Calculated properties

Formula, System, Theory, Remark, C 1s core-level shift with respect to C bound to 3 H and Si in gaseous bis(dimethylamino)dimethylsilane [eV]
bixbyite In2O3 exposing an adsorbate-free (111) plane, "C atom (bonded to 3 H and Si; C-Si 1.85 Å) of intact adsorbed SiMe2(NMe2)2, adsorbate coverage of 0.56 per nm²", PBEsol ΔSCF on r2SCAN+rVV10 geometries, not checked against measurements, 0.02